- amorphous InGaZnO4 with a low mass density of 5.53 g cm⁻³, O atom (neighbours Zn at 2.00 Å (which has 4 O), Zn at 2.06 Å (5 O), Zn at 2.12 Å (4 O), In at 2.17 Å (6 O); 3.56 Å from the defect) at an O vacancy holding one H (charge 0; as H on metal; the missing O was bonded to 1 In, 1 Ga and 2 Zn; nearest metals Ga at 1.9 Å, Zn at 2.0 Å, In at 2.2 Å, Zn at 2.7 Å and Ga at 3.5 Å): DFT (r2SCAN) (remark: not checked against measurements; a learned potential made the glass; it may ionize in a larger cell; this form is never the stable one in HSE06) ¹⁷O a_iso -96.0 MHz, ¹⁷O HFC tensor principal value of least magnitude -86.0 MHz, intermediate-magnitude principal value of the ¹⁷O hyperfine tensor -87.0 MHz, principal ¹⁷O hyperfine coupling constant of largest magnitude -115 MHz
- amorphous 1:2:1 indium-gallium-zinc oxide, O atom (neighbours Ga at 1.85 Å (which has 4 O), Ga at 1.99 Å (5 O), In at 2.24 Å (6 O), In at 2.47 Å (6 O); 2.54 Å from the defect) at an O vacancy (charge +2; the missing O was bonded to 1 In and 2 Ga; nearest metals Ga at 2.1 Å, In at 2.4 Å, Ga at 2.5 Å, Ga at 3.2 Å and Ga at 3.4 Å): HSE06 ΔSCF on r²SCAN geometries (remark: not checked against measurements; a learned potential made the glass; without the cell's charged background, about 0.2 eV higher per unit of positive charge) O 1s XPS binding energy shift vs. the mean over O atoms in the defect-free film 0.63 eV
- hydroxylated α-cristobalite SiO2(101) (4.9 OH/nm², single silanols), etch step (*O)3HfF + HCl(g) → (*O)2HfClF···*OH (HCl adding across the Hf-O back bond; Hf in place of the reacting Si atom), lateral cell size: 1.63 nm²: r²SCAN+rVV10 (remark: charges from the smooth valence density) combined Bader charge at the saddle point of the atoms originally in the gas phase -0.02 e, overall Bader (AIM) charge on the atoms of gas-phase origin with the products adsorbed on the surface 0.01 e
- HF adsorbed on θ-CuAl2(001) with Al termination: optB88-vdW//rev-vdW-DF2 (remark: the same calculation in rev-vdW-DF2 missed its lab check; some starts fell apart, so it may be short-lived) adsorption energy E_ads (negative = bound) -0.20 eV
- β-Si3N4(0001) surface bearing 6.0 NH2 and 6.0 NH per nm², with adsorbed SiI4, coverage 0.67 × 10¹⁴ cm⁻², molecular state: HSE06-D3//r²SCAN+rVV10 (remark: not checked against measurements) adsorption energy (negative if bound) -0.76 eV
- dissociative ionization of gaseous Rh(CO)(PH3) to Rh(CO)⁺ + PH3 + 2e⁻ by electron impact: PBE0-D3(BJ)//ωB97X-D3(BJ) (remark: not checked against measurements) reaction threshold energy from thermochemistry at 0 K 9.25 eV
- amorphous HfF4, reaction HfH2* + F* + H2(g) → HfH3* + HF(g) at a top Hf atom (originally bonded to 6 F), 1.39 nm² cell: rev-vdW-DF2//r²SCAN+rVV10 (remark: not checked against measurements; includes a rearrangement of the surface; one site of one small amorphous model) ligand-uptake reaction energy 1.86 eV
- SiH2OCH3* → CH3O* + SiH2* on Si-terminated NbSi2(10-12): harmonic transition-state theory on optB88-vdW//rev-vdW-DF2 (remark: the same calculation in rev-vdW-DF2 missed its lab check on barriers) log10 of the site-normalized backward rate constant in s⁻¹ at unit coverages, 300 °C 9.0
- gas-phase reaction GeH3(NiPr2) → GeH4 + iPrN=CMe2: CCSD(T)//PBE0-D3(BJ) (remark: not checked against measurements) Δ‡H at 298 K (one step) 302.1 kJ/mol
- otherwise clean Si(001)-2×1, reaction SiH2* → SiH* + H* (decomposition of an adsorbed fragment; the group's H moves to a surface Si atom that is two bonds from its site) bridging the two atoms of one dimer (Ge and Ge), 2.36 nm² cell: r²SCAN+rVV10 R(H-Si) in the transition-state geometry, new bond 1.70 Å, TS bond length of the Si–H bond that is cleaved 1.99 Å, lower bound on the size of the imaginary frequency along the reaction coordinate at the TS 839 cm^-1
- reaction Ru(EtCp)(dmpd)* + O* → Ru(CH3C(CH)CHC(CH2)CH3)(EtCp)* + OH* on Ru(0001) precovered with 7.5 O per nm², 1.59 nm² cell, dmpd: 2,4-dimethylpentadienyl: optB88-vdW//rev-vdW-DF2 (remark: the same calculation in rev-vdW-DF2 missed its lab check on clean surfaces' barriers; the clean surface's cell may differ in width) coverage-induced shift of the transition-state energy from its clean-surface value, both relative to the gas phase 0.36 eV
- non-crystalline Al2O3 carrying 7.2 OH per nm² of surface, C atom (bonded to 3 H and C; one of 3 alike) of intact adsorbed AlEt3, surface concentration Γ = 0.90 nm⁻²: r²SCAN ΔSCF on r²SCAN+rVV10 geometries (remark: its lab check passed, but had no case like this; one small patch, and a learned potential made the glass; the surface is metastable, as it has a lower form) C 1s core-level binding energy (CLBE, from the surface's pre-adsorption vacuum level, aligned to one measured peak) 289.01 eV
- amorphous In-Ga-Zn oxide (In:Ga:Zn = 1:1:2), O atom (bonded to 1 In, 1 Ga and 1 Zn; 3.29 Å from the defect) at interstitial H (charge -1; as a hydroxyl; nearest metals Zn at 2.4 Å, Zn at 2.5 Å, Zn at 2.6 Å, In at 2.8 Å and Zn at 3.1 Å): DFT (r2SCAN) (remark: such values missed their lab check; a learned potential made the glass; it may ionize in a larger cell; metals trap two of the electrons, and in HSE06 such forms are almost never as stable as charge +1) ¹⁷O quadrupole coupling C_Q (eQV_zz/h) 4.97 MHz, quadrupolar asymmetry 0.27
- clean TiN(100), tricarbonyl(trimethylenemethane)ruthenium adsorbed on a full inhibitor layer of hexafluoroacetylacetone (enol) (bound by Hhfac → C5HO2F6* + ½ H2; 2.8 per nm²), less one molecule per cell,, 1.78 nm² periodic slab model: r²SCAN+rVV10 (remark: its electronic state is in doubt) closest approach of the molecule's O to any surface Ti atom 2.62 Å, vertical distance of the precursor's Ru above the undisturbed layer's highest heavy atom 0.2 Å, net molecular charge in the adsorbed state (Bader partitioning) 0.03 e
- tetragonal P42/nmc HfO2 with Si substituting 6.25% of the cations, lattice-matched to the polar phase's (001) plane under 0% biaxial strain, own minimum-energy orientation, cation disorder from a single Hf30Si2O64 SQS: DFT (LDA) (remark: the same calculation in r2SCAN+rVV10 missed its lab check; the tetragonal cell is distorted, and is tetragonal only on average) ΔE vs. polar Pca21 film -9.6 meV per formula unit
- non-crystalline HfO2 with 6.7 surface OH groups per square nanometer, reaction O-H* + Hf(MeCp)2Me(OMe) → O-Hf(MeCp)2Me* + MeOH (Hf(MeCp)2Me(OMe) = methoxo(methyl)bis(methylcyclopentadienyl)hafnium) at a full inhibitor layer of (dimethylamino)trimethylsilane (bound by SiMe3(NMe2) + H* → SiC3H9* + C2H7N; 2.5 per nm²), less one molecule per cell,, 1.19 nm² periodic slab model: ωB97M-V//r²SCAN+rVV10 (remark: not checked against measurements; one patch of a glass that a learned potential made) ΔE_TS (vs. separated reactants) 0.30 eV, reaction barrier from the adsorbed state 1.65 eV, transition-state energy difference between the inhibited and uninhibited surfaces (inhibited − uninhibited, each at its best site) 1.05 eV, reaction energy with the products still adsorbed, referenced to the separated reactants -0.88 eV, E(separated products) − E(separated reactants) 0.04 eV